Computed values

monoclinic zirconium dioxide (P2₁/c), Cl_O–Mg_Zr complex, charge 0, spin 1/2, on the O site with 3 Zr at a mean 2.09 Å, about C1 symmetry, nucleus: Zr with 7 O at 2.09 to 2.21 Å and 1 Cl at 3.26 Å, 2.14 Å from the atom with the most spin by hybrid DFT (HSE06) (remark: this charge is never the stable one; the isotropic part lacks core polarization) -> anisotropic component (A∥ − A_iso)/2 of the ⁹¹Zr hyperfine tensor -0.55 MHz
HfZrO4 (Pc), F on O's site next to Ta on Hf's site, polar orthorhombic phase, Hf and Zr in alternate (001) planes, charge -1, spin 1/2, on the O site with 2 Hf and 2 Zr at a mean 2.19 Å, about C1 symmetry, nucleus: Zr with 7 O at 2.04 to 2.31 Å, 3.17 Å from the atom with the most spin by hybrid DFT (HSE06) (remark: hardly checked against measurements for such a metal; this charge is never the stable one; the isotropic part lacks core polarization) -> anisotropic component (A∥ − A_iso)/2 of the ⁹¹Zr hyperfine tensor -4.39 MHz